First-principles data

compound	space group	functional	θD^el [K]
PdPt2Rh	P4/mmm, no. 123	HSE06	254.8
AsBaLuO6Sr	F-43m, no. 216	PBEsol	498.4
AgNiTe2	R-3m, no. 166	PBEsol	210.1
InAl3As4	Pm	PET-OMAD-S (machine-learned potential)	316.1
Ba4Cl3I2Sb	Cm, no. 8	PET-OMat-S (machine-learned potential)	117.2
Hg3MgS3Te	Pmn2_1, no. 31	PBEsol	167.5
OsZr	R-3m, no. 166	PBEsol	359.9